Simulation summary

When gaseous Hf(OMe)3 (name: trimethoxohafnium) is calculated with ωB97M-V//ωB97X-D3(BJ), the Hf 6s share of the extra electron's orbital in the relaxed anion is 48 %, the Hf 5d share of the extra electron's orbital in the relaxed anion is 39 %, the share of the extra electron's orbital in the relaxed anion that lies outside the free atoms' occupied shells is 8 % and the root-mean-square radius of the extra electron's orbital in the relaxed anion is 2.5 Å.

We ran ωB97M-V//ωB97X-D3(BJ) on gaseous Hf(OtBu)3 (name: tris(tert-butoxo)hafnium) and found that its Hf 6s share of the extra electron's orbital in the relaxed anion is 46 %, its Hf 5d share of the extra electron's orbital in the relaxed anion is 44 %, its share of the extra electron's orbital in the relaxed anion that lies outside the free atoms' occupied shells is 5 % and its root-mean-square radius of the extra electron's orbital in the relaxed anion is 2.4 Å.